Calculated properties

At the r2SCAN level, AsBaBe2P (space group I4mm, no. 107) shows a band gap E_g neglecting spin-orbit coupling (r2SCAN) of 0.39 eV.
At the r2SCAN level, Ca2FSb (space group Cmce, no. 64) shows a band gap E_g neglecting spin-orbit coupling (r2SCAN) of 1.22 eV.
According to r2SCAN, LaN4SrTc (space group P2_1/m, no. 11) has a band gap E_g neglecting spin-orbit coupling (r2SCAN) of 2.18 eV.
According to r2SCAN, Al2O3 (space group P21/c) has a band gap E_g neglecting spin-orbit coupling (r2SCAN) of 5.33 eV. Experimentally, Al2O3 (phase not stated) has a band gap of 8.7 eV (approximate value).
According to r2SCAN, Cs3Ge2Cl7 (space group I4/mmm) has a band gap E_g neglecting spin-orbit coupling (r2SCAN) of 1.38 eV.
According to r2SCAN, Pb2PoS (space group R-3m, no. 166) has a band gap E_g neglecting spin-orbit coupling (r2SCAN) of 0.59 eV.
At the r2SCAN level, C16H11BrO2 (space group P-1) shows a band gap E_g neglecting spin-orbit coupling (r2SCAN) of 2.85 eV.
According to r2SCAN, Zn2IBr3 (space group Pmm2) has a band gap E_g neglecting spin-orbit coupling (r2SCAN) of 2.39 eV.